{"compound": "bilayer of GaSe-type GaInS2 (S-In-Ga-S from the bottom) on GaSe-type GaInS2 (S-Ga-In-S from the bottom) sliding from AbbA BccB to AbbA CaaC stacking", "system": "bottom-up stacking notation, uppercase anions", "method": "DFT (LDA)", "remark": "the same calculation in r2SCAN+rVV10 missed its lab check", "width of a shear stacking boundary according to the Frenkel-Kontorova model [nm]": 3.92}
{"compound": "180°-twisted (antiparallel) CdBr₂ bilayer whose stacking slides from AbC AcB to AbC BaC", "system": "bottom-up stacking notation, uppercase anions", "method": "rev-vdW-DF2", "remark": "the same calculation in r2SCAN+rVV10 missed its lab check; sensitive to the choice of valence shells", "width of a shear stacking boundary according to the Frenkel-Kontorova model [nm]": 2.85}